First-principles data

| crystal | symmetry | case | theory | result |
|---|---|---|---|---|
| NbNi2 | I4/mmm | - | r2SCAN | lowest q = 0 optical phonon frequency ν_opt (minus sign if imaginary) 186.9 cm⁻¹ |
| SiGe4C | P3m1 | at 3 GPa | r2SCAN | cell length a 3.708 angstrom; length of lattice vector c 9.153 angstrom; crystal density 5.039 g/cm3; mean nearest-neighbour distance 2.188 angstrom; smallest first-neighbour distance of silicon 2.308 angstrom; longest Si bond length in the first coordination shell 2.381 angstrom |
| SrMg2InZn | I4mm | - | PET-OMAD-S (machine-learned potential) | single-crystal elastic constant C44 26.02 GPa; ν (Hill average) 0.361 |
| Ca2InSbO6 | C2/m | +0.8% (100) biaxial strain | optPBE-vdW | average volume per atom 13 Å³ per atom |
| Cs2FeGeTe4 | I-42m | - | PBEsol | θ_D^el 130.7 K |
| Hf3TiCN3 | P4/mmm | - | MACE-MPA-0 (machine-learned potential) | compression modulus 277 GPa |
| Al4P3As | P3m1 | - | GFN1-xTB (tight binding) | average volume per atom 21 Å³ per atom |
| SrPtZn2Si | I4mm | - | PBEsol | ab-plane ρ × λ 17.83 10⁻¹⁶ Ω m²; c-axis resistivity–mean free path product 13.15 10⁻¹⁶ Ω m²; ν (Hill average) 0.321; polycrystalline P-wave velocity 4.154 km s⁻¹; S-wave velocity of the polycrystalline material 2.134 km s⁻¹; θ_D^el 267.4 K |